crystal  space group  case  theory  remark  magnetic moment per atom [μB/atom]
neodymium copper oxide  I4/mmm, No. 139  (001) plane strained biaxially by +0.75%  PBEsol+U  -  0.8
CuNi2O4  Fd-3m  -  PBE+U  -  0.1
Fe10 Lu1 Si2  Immm, No. 71  -  PBE  -  1.5
LiVNbO4  P4322  -  PBE+U  -  0.0
VPtSSe3  Pm  -  PBE+D3(BJ)  -  0.2
N2 Ta1 Ti1  P-6m2, No. 187  -  BLYP  -  0.0
Bi1 Fe1 O6 Pb1 Ti1  Imm2, No. 44  -  PBEsol  -  0.5
Ni3 O4 Zn1  R-3m, No. 166  -  PBE0  -  0.0
Cr1 N6 Nb4 Zr1  P3m1, No. 156  -  PBEsol  -  0.2
C2 Eu1 Pd2  Fddd, No. 70  -  PBE+U  -  1.4
Fe3 Pt2  Immm, No. 71  -  PBEsol  -  1.8
F7 Fe1 Tl2 Zn1  Imma, No. 74  -  PBE+U  -  0.0
Al1 Bi1 Fe2 O6  R3, No. 146  +3.6% [1-100]/[0001] shear strain  PBE  -  0.0
AgCu2Co  P-6m2  -  PBEsol  -  0.4
TiRuCoNi  F-43m  -  PBEsol  -  0.7
C1 Fe2 O1  R-3m, No. 166  -  PBE  -  1.0
Ba1 Ge1 Mn1  P4/nmm, No. 129  (001) plane strained biaxially by -2.4%  vdW-DF-cx  -  0.0
Mn1 O6 Sr2 Ti1  P4/mmm, No. 123  at a pressure of 8 GPa  PBEsol  not the ground state  0.3
molybdenum(III) chloride  -  two-dimensional (2D) nanosheet, +3.6% equibiaxial in-plane strain  HSE06@PBE  -  0.0
Cr1 Nb1 Te4  Cmmm, No. 65  -  r2SCAN  -  0.5
Ru2Co5Ni  P4/mmm  -  LDA  -  0.6
Ba1 O6 Ru2 Sr1  Fm-3m, No. 225  -  PBEsol  doubtful  0.3
NiAg  Cmmm  -  revPBE  -  0.1
Fe6 Ge1 Si1  P4/mmm, No. 123  (001) plane strained biaxially by -1%  r2SCAN  -  1.9